Computed values

1. clean c-TaN(100) with a distorted structure, surface Ta atom (bonded to H and 4 N, and to Si of the adsorbate; 0.6 Å below the adsorbate-free surface's top heavy atom) beside reacted SiH3(NiPr2) (split into C6H16NSi (on N and Ta) and H (on Ta)), surface coverage 0.65 nm⁻²: r2SCAN+rVV10 (remark: the thin slab distorts; the surface is metastable, as it has a lower form; other products may be lower) length of the Ta–H bond 1.86 Å, shortest Ta-N bond distance 2.22 Å, Ta-N bond length (max) 2.32 Å, Ta–Si bond length to the adsorbate 2.57 Å
2. adsorbate-free Ta (110) facet, surface Ta atom (bonded to H and 10 Ta; level with the adsorbate-free surface's top heavy atom; one of 2 alike) beside reacted HCl (split into Cl (on Ta) and H (on Ta)), surface coverage 0.81 nm⁻²: r2SCAN+rVV10 (remark: other products may be lower) length of the Ta–H bond 2.01 Å, smallest bond length d(Ta–Ta) 2.76 Å, length of the longest tantalum–tantalum bond 3.33 Å